Simulation summary

## Al6As2PSb3 (Cm, monoclinic)
PBEsol results
electron band mass: 0.10 m_0

## GaAlO3 (Cm, monoclinic)
PW91 results
mean atomic volume: 10.3 Å3/atom

## Mo5B2Si (Fmmm, orthorhombic), P-on-B substitution, 1/8 substitution
LDA results
density of states within about 0.4 eV of the Fermi energy: 0.628 states/eV per atom

## GeSiCSn (P3m1, trigonal)
PBEsol results
mean atomic volume: 18.3 Å3/atom

## GaAlN2(11-20) surface (P3m1, trigonal), film thickness 9.4 Å
HSE06@PBE results
E_vac − E_VBM: 6.72 eV

## SnTe2 (I41/amd), neutral Sn vacancy, 24-atom cell
r²SCAN results
density of states within about 0.4 eV of the Fermi energy: 0.452 states/eV per atom

## Pr2TiAlO6 (R-3)
PBE results
mean atomic volume: 11.5 Å3/atom

## Ca2SbBr(11-20) surface (P-6m2, hexagonal), film thickness 5.3 Å
SCAN results
electron affinity χ: 2.56 eV